Relaxed structures from a DFT study of a Ga vacancy near the interface of Al2O3 on Ga-terminated GaAs(001)

They can include metastable forms and reference structures, such as a clean host or a free molecule. Learned potentials proposed many of the starting structures, and made any amorphous part.

A periodic cell (Al112As96Ga111H4O190, charge -1), relaxed in HSE06:
513
Lattice="11.3358 11.3358 0 -11.3358 11.3358 0 -0.0466 0.1965 31.2178" pbc="T T T"
O 1.737 4.087 0.231
Ga -2.669 8.694 0.152
Ga 8.666 8.693 0.151
Ga -8.767 8.824 0.224
Ga 2.568 8.824 0.223
O 1.734 15.42 0.231
Ga -11.202 11.253 0.317
Ga 0.133 11.254 0.317
Ga -3.17 14.084 0.254
Ga 8.165 14.084 0.253
Ga -5.534 16.837 0.321
Ga 5.801 16.838 0.32
Ga -6.073 11.809 0.482
Ga 5.262 11.807 0.481
Ga 2.862 2.906 0.97
Ga 2.861 14.241 0.969
As -1.523 4.293 1.383
As -1.523 15.63 1.387
As 1.255 7.154 1.469
As -4.269 7.266 1.485
As 7.067 7.265 1.486
As 1.254 18.49 1.469
As 9.893 10.049 1.737
As -7.238 10.058 1.702
As -1.443 10.05 1.738
As 4.097 10.056 1.701
As -9.994 12.671 1.915
As 1.341 12.671 1.917
As -4.374 12.801 1.872
As 6.961 12.799 1.869
As 4.369 4.442 1.954
As 4.368 15.777 1.952
Ga -2.876 5.739 2.921
Ga -2.876 17.076 2.926
Ga -0.119 2.965 2.993
Ga 2.69 5.847 3.036
Ga -5.728 8.607 3.002
Ga 5.607 8.606 3.004
Ga -0.117 14.302 2.996
Ga 2.691 17.183 3.034
Ga -0.04 8.53 3.059
Ga -0.041 19.866 3.059
Ga -2.888 11.378 3.194
Ga 8.447 11.378 3.192
Ga -8.549 11.349 3.303
Ga 2.788 11.348 3.304
Ga -5.638 14.302 3.335
Ga 5.698 14.301 3.331
As 1.326 4.35 4.448
As -1.487 7.119 4.447
As -1.494 1.56 4.506
As -7.174 7.227 4.461
As 4.159 7.229 4.464
As -4.336 9.958 4.533
As 6.998 9.958 4.531
As -1.491 12.895 4.511
As 1.326 15.688 4.451
As -1.489 18.457 4.453
As -4.201 4.43 4.569
As 1.325 9.92 4.588
As -7.13 12.846 4.622
As 4.205 12.846 4.618
As -4.204 15.769 4.577
As 1.323 21.256 4.586
Ga 2.729 2.948 5.946
Ga -0.071 5.742 5.914
Ga -5.745 5.802 5.9
Ga 5.584 5.806 5.909
Ga -2.893 8.529 5.917
Ga 8.44 8.538 5.922
Ga -0.075 11.43 5.923
Ga 11.256 11.433 5.917
Ga 2.738 14.288 5.944
Ga -0.067 17.084 5.918
Ga -2.863 2.948 5.985
Ga 2.785 8.575 5.994
Ga -5.708 11.409 5.995
Ga 5.63 11.414 5.992
Ga -2.863 14.284 5.985
Ga 2.787 19.91 5.985
As 4.186 4.366 7.334
As -1.484 9.992 7.326
As 9.848 9.998 7.324
As 4.193 15.701 7.328
As 1.334 1.499 7.358
As -1.455 4.345 7.386
As 1.345 7.147 7.358
As -4.327 7.166 7.366
As 6.998 7.174 7.377
As -7.145 10.003 7.39
As 4.195 10.01 7.387
As 1.34 12.837 7.36
As -4.292 12.858 7.377
As 7.042 12.859 7.375
As -1.456 15.684 7.389
As 1.351 18.491 7.363
Ga -0.07 2.91 8.803
Ga -2.903 5.745 8.795
Ga 2.756 5.752 8.792
Ga -5.722 8.594 8.803
Ga -0.069 8.572 8.786
Ga 5.608 8.624 8.828
Ga -8.572 11.424 8.793
Ga -2.872 11.413 8.769
Ga 2.791 11.435 8.806
Ga 8.454 11.413 8.773
Ga -0.065 14.246 8.799
Ga -5.745 14.275 8.777
Ga 5.591 14.27 8.782
Ga -2.912 17.084 8.791
Ga 2.787 17.097 8.776
Ga -0.062 19.938 8.774
As 1.34 4.336 10.178
As -1.487 7.158 10.199
As 4.183 7.173 10.194
As -4.287 10.017 10.183
As 1.328 10.033 10.189
As 7.035 10.049 10.204
As -7.145 12.841 10.191
As -1.469 12.807 10.215
As 4.219 12.835 10.21
As 9.853 12.814 10.214
As -4.331 15.676 10.222
As 1.371 15.669 10.163
As 7.015 15.667 10.218
As -1.497 18.525 10.181
As 4.181 18.525 10.212
As 1.355 21.341 10.227
Ga -0.044 17.102 11.549
Ga 2.751 2.927 11.579
Ga -5.724 5.787 11.629
Ga 0.002 5.804 11.644
Ga -2.883 8.602 11.613
Ga 8.419 8.603 11.612
Ga -5.696 11.428 11.598
Ga -2.931 14.2 11.639
Ga 2.75 14.235 11.58
Ga 8.403 14.199 11.642
Ga 5.593 5.802 11.658
Ga -0.036 11.423 11.699
Ga 5.591 11.382 11.701
Ga 11.284 11.433 11.664
Ga 2.773 19.927 11.68
As 1.487 7.265 12.848
As -1.444 4.309 12.925
As 4.096 9.897 12.853
As -1.44 15.652 12.93
As 4.127 4.359 12.976
As -4.342 7.252 13.049
As -7.082 10.036 13.04
As 4.146 15.68 12.958
As 1.374 1.537 13.06
As 6.971 7.273 13.063
As -1.441 9.952 13.069
As 9.868 9.976 13.054
As -4.342 12.796 13.111
As 6.995 12.804 13.111
As 1.402 12.853 13.081
As 1.327 18.463 13.051
Ga -2.859 17.104 14.244
Ga -2.837 5.755 14.258
Ga 2.693 5.786 14.376
Ga 0.073 8.509 14.412
Ga 2.97 11.412 14.38
Ga -8.455 11.497 14.44
Ga -5.859 14.293 14.407
Ga -0.052 14.31 14.437
Ga 5.484 14.28 14.416
Ga -0.068 2.992 14.451
Ga 5.459 8.708 14.513
Ga -2.886 11.306 14.492
Ga 8.424 11.32 14.501
Ga 2.78 17.04 14.453
Ga -0.035 19.924 14.496
Ga -5.779 8.616 14.589
As -4.354 4.449 15.589
As -4.351 15.781 15.586
As -1.473 7.054 15.81
As 1.597 9.949 15.761
As -9.758 9.958 15.784
As -1.458 12.822 15.801
As 9.866 12.826 15.807
As -1.501 18.385 15.831
As 1.365 4.326 15.944
As 4.001 7.209 15.851
As 4.005 18.548 15.893
As -7.223 12.984 15.996
As 4.106 12.964 15.981
As 1.361 15.65 15.959
As -4.242 9.954 16.082
As 7.06 9.953 16.063
Ga -3.115 14.221 16.89
Ga 8.207 14.224 16.9
Ga -5.715 5.837 17.05
Ga 5.603 5.845 17.027
Ga -11.115 11.531 16.977
Ga 0.244 11.51 16.959
Ga -5.52 11.731 17.221
Ga 5.809 11.732 17.219
Ga 0.157 5.969 17.321
Ga -3.111 8.017 17.332
Ga 0.161 17.314 17.326
Ga -3.147 19.378 17.333
Ga 2.368 2.733 17.597
Ga 2.662 8.549 17.632
Ga 2.39 14.045 17.596
Ga 2.645 19.921 17.69
O 0.914 7.665 17.909
O -4.341 13.111 17.895
O 6.984 13.113 17.905
O 0.904 19.017 17.914
O -4.664 7.174 17.956
O 6.66 7.167 17.955
H -6.325 16.12 18.043
H 5.016 16.122 18.064
O -10.044 12.572 18.189
O 1.292 12.569 18.183
O -0.167 10.41 18.427
O -0.163 21.747 18.438
O -2.64 3.681 18.472
O -2.624 15.013 18.461
O -7.024 8.386 18.661
O 4.304 8.378 18.658
O -6.53 11.216 18.696
O 4.797 11.204 18.691
Al -0.211 8.702 18.803
Al -0.237 20.04 18.808
O -0.089 5.074 18.928
O -1.895 8.014 18.855
O -0.08 16.414 18.927
O -1.916 19.356 18.858
O 2.817 3.881 19.009
O 2.826 15.206 19.007
O -9.009 9.985 19.217
O 2.306 9.981 19.224
Al -5.508 7.622 19.544
Al 5.813 7.616 19.541
Al -10.21 11.292 19.55
Al 1.119 11.291 19.544
Al -3.784 13.775 19.498
Al 7.543 13.773 19.507
Al -1.316 3.875 19.689
Al -1.308 15.21 19.685
Al -7.312 9.748 19.793
Al 3.993 9.736 19.784
Al 1.373 4.746 20.122
Al -6.115 12.118 20.106
Al 5.219 12.096 20.102
O -4.947 15.114 20.079
O 6.377 15.114 20.091
Al -6.954 15.382 20.075
Al 4.385 15.357 20.079
Al 1.384 16.081 20.119
O 4.928 6.052 20.235
O 4.949 17.41 20.245
O -2.21 2.306 20.33
O 1.882 6.584 20.291
O -4.407 12.084 20.326
O 6.925 12.076 20.329
O -2.206 13.646 20.327
O 1.895 17.922 20.288
O 0.332 3.166 20.358
O -3.977 6.917 20.4
O 0.339 14.506 20.356
O -3.991 18.244 20.4
O -5.266 9.302 20.46
O 6.076 9.293 20.465
Al -2.439 7.696 20.569
O -0.021 8.589 20.587
Al -2.454 19.027 20.574
O -0.017 19.926 20.586
O 4.359 13.542 20.68
O -6.978 13.56 20.684
Al -4.12 5.21 20.808
O -0.435 11.281 20.779
O 10.903 11.279 20.786
Al -4.11 16.535 20.806
O -2.303 4.913 20.868
O -2.294 16.252 20.862
Al 3.468 6.684 21.04
O -9.476 12.22 21.003
O 1.857 12.22 21.002
Al 3.481 18.03 21.039
O -2.594 9.372 21.109
O 8.743 9.368 21.114
O -7.514 8.45 21.175
O 3.825 8.435 21.169
Al -4 10.501 21.211
Al 7.335 10.495 21.213
O -7.048 11.016 21.186
O 4.282 10.999 21.183
O 3.089 4.648 21.279
O 3.103 15.983 21.274
Al 0.575 7.068 21.408
Al -1.597 12.458 21.358
Al 9.739 12.456 21.36
Al 0.584 18.406 21.404
Al -0.926 9.797 21.585
O 0.309 16.632 21.649
Al -0.926 21.129 21.589
Al 0.898 2.202 21.67
O 0.299 5.292 21.652
Al 0.899 13.54 21.669
Al -7.94 12.517 21.812
Al 3.395 12.501 21.807
O -1.447 18.476 22.048
O -1.446 7.141 22.05
Al -6.308 9.271 22.243
Al 5.028 9.267 22.232
O -2.766 11.577 22.236
O 8.57 11.574 22.237
Al -1.35 5.268 22.389
Al -1.343 16.606 22.386
O -4.578 5.21 22.53
O -4.58 16.539 22.526
O -0.567 1.841 22.627
O -0.566 13.179 22.624
O 2.161 2.741 22.82
O 2.158 14.082 22.819
O 3.548 6.546 22.916
O -4.859 10.326 22.851
O 6.476 10.323 22.852
O 3.549 17.886 22.914
Al 2.984 4.477 23.031
O 1.056 7.682 23.014
O -5.297 7.874 23.043
O 6.039 7.87 23.042
Al 2.985 15.813 23.028
O 1.057 19.022 23.011
O -2.314 3.858 23.321
Al -5.945 6.187 23.325
Al 5.392 6.184 23.325
O -0.584 9.685 23.323
O -4.658 13.447 23.27
O 6.677 13.448 23.27
O -2.312 15.195 23.317
O -0.586 21.018 23.326
O -7.349 12.193 23.456
O 3.987 12.189 23.452
Al -4.103 15.133 23.509
Al 7.231 15.135 23.509
O -7.607 9.407 23.605
O 3.727 9.404 23.598
O -6.705 15.708 23.624
O 4.631 15.71 23.622
Al -0.68 7.624 23.818
Al 2.654 7.918 23.781
Al -3.674 11.683 23.76
Al 7.661 11.682 23.76
Al -0.679 18.96 23.817
Al 2.655 19.256 23.782
Al -1.497 2.458 24.001
O -0.705 5.83 24.024
Al -1.496 13.795 23.998
O -0.7 17.166 24.02
Al -4.201 8.867 24.09
Al 7.131 8.868 24.088
O -9.846 12.019 24.274
O 1.491 12.02 24.272
Al -5.999 12.956 24.276
Al 5.335 12.955 24.273
Al -8.255 10.896 24.45
Al 3.082 10.893 24.446
Al 0.381 10.665 24.468
Al 0.381 22 24.47
Al 1.535 2.569 24.604
O 2.026 4.438 24.554
O -3.091 10.192 24.579
O 8.242 10.191 24.58
Al 1.536 13.906 24.603
O 2.028 15.776 24.553
O -2.562 7.814 24.686
O -2.56 19.149 24.685
O -2.573 12.732 24.841
O 8.762 12.73 24.842
O -0.179 3.084 24.957
O -9.571 9.691 25.009
O 1.765 9.691 25.008
O -0.178 14.421 24.955
O -6.031 6.284 25.079
O 5.306 6.282 25.079
O -4.914 11.835 25.213
O 6.421 11.835 25.211
O -4.516 15.547 25.158
O 6.817 15.547 25.159
Al -0.465 4.804 25.389
Al -6.325 15.792 25.408
Al 5.009 15.792 25.406
Al -0.463 16.142 25.388
O 2.325 7.184 25.462
Al -1.851 9.38 25.499
O -6.655 13.983 25.518
O 4.676 13.983 25.513
O 2.326 18.521 25.461
Al -1.851 20.715 25.498
O -0.313 8.174 25.563
O -5.221 8.956 25.627
O 6.113 8.955 25.626
O -0.312 19.508 25.564
O -0.724 10.775 25.823
O -0.725 22.11 25.823
O -7.347 11.395 25.93
O 3.989 11.393 25.927
Al 2.244 5.462 26.004
Al 2.245 16.799 26.004
Al 1.337 8.465 26.217
Al 1.337 19.8 26.218
O -1.942 5.129 26.327
Al -5.478 7.332 26.339
Al 5.858 7.332 26.339
O -1.94 16.466 26.325
O 2.025 2.296 26.368
Al -5.688 10.525 26.367
Al 5.647 10.525 26.365
Al -3.545 12.486 26.414
Al 7.79 12.486 26.415
O 2.024 13.631 26.366
Al -2.372 7.099 26.495
Al -2.37 18.434 26.494
O 3.753 4.872 26.637
Al -7.635 13.062 26.595
Al 3.699 13.06 26.592
O 3.754 16.207 26.637
Al -3.729 4.57 26.712
O 0.626 5.232 26.726
Al -3.727 15.907 26.711
O 0.627 16.568 26.726
O -3.992 6.505 26.817
O -3.991 17.841 26.817
O -3.416 14.114 27.038
O 7.919 14.114 27.038
O -2.452 8.909 27.096
O -2.451 20.244 27.095
O -6.721 7.239 27.582
O 4.615 7.238 27.582
Al -0.802 11.08 27.551
Al 10.533 11.079 27.551
O -4.657 11.493 27.61
O 6.678 11.492 27.608
O 2.085 9.018 27.742
O 2.085 20.354 27.743
Al 0.858 2.294 27.764
O -6.508 9.842 27.843
O 4.827 9.842 27.841
O -2.264 12.016 27.797
O 9.071 12.015 27.797
Al 0.858 13.63 27.763
O -5.291 15.867 27.786
O 6.045 15.866 27.788
O -0.664 3.159 27.984
O -1.386 6.913 27.985
O -10.644 11.888 28.017
O 0.692 11.889 28.017
O -0.663 14.495 27.983
O -1.385 18.249 27.985
Al -0.933 5.172 28.081
Al -0.931 16.508 28.08
O -6.988 13.014 28.21
O 4.347 13.013 28.206
Al 4.505 5.542 28.251
Al 4.505 16.877 28.252
Al -2.324 2.655 28.421
Al -7.594 8.543 28.381
Al 3.741 8.543 28.38
Al -2.323 13.991 28.421
O -0.326 9.697 28.508
O -0.326 21.032 28.509
O -2.716 4.514 28.73
O -2.716 15.85 28.727
Al -1.673 8.542 28.757
Al -6.501 11.319 28.761
Al 4.835 11.319 28.759
Al -1.674 19.877 28.757
Al -9.913 10.352 28.909
Al 1.423 10.352 28.909
O 1.859 2.833 29.107
O 3.032 5.375 29.103
O 1.859 14.169 29.106
O 3.033 16.71 29.104
Al -3.641 11.456 29.209
Al 7.695 11.455 29.209
Al -4.39 4.861 29.276
O -8.313 11.291 29.275
O 3.023 11.291 29.274
Al -4.39 16.196 29.275
Al -8.203 13.05 29.522
Al 3.133 13.05 29.52
O 0.097 5.34 29.57
O 0.097 16.676 29.57
O -5.655 6.029 29.725
O 5.68 6.027 29.726
O -2.913 9.843 29.71
O 8.422 9.842 29.709
Al 1.712 4.572 29.777
Al 1.712 15.908 29.776
O -3.042 13.186 29.872
O 8.293 13.185 29.871
O -7.833 8.482 30.056
O 3.502 8.483 30.054
O -5.326 11.455 30.077
O 6.009 11.454 30.075
H -0.565 0.965 30.405
H -0.565 12.302 30.405
O -1.553 7.721 30.459
O -1.554 19.055 30.458
O 1.178 10.151 30.694
O 1.178 21.486 30.694
O -4.423 15.566 30.91
O 6.911 15.566 30.911
O -7.403 13.303 31.045
O 3.931 13.302 31.044
Ga -0.477 6.254 31.128
Ga -0.477 17.589 31.127
